First-principles data

AlIn₃N₄ (No. 221) was studied in SevenNet-0 (machine-learned potential) (remark: doubtful: the cell and its end members may not have kept one structure), where its formation energy referenced to the Fm-3m phases of InN and AlN equals 170.1 meV per atom.

AlInN2 (P4/mmm) was studied in rSCAN, where its formation energy referenced to the Fm-3m phases of InN and AlN equals 323.1 meV per atom.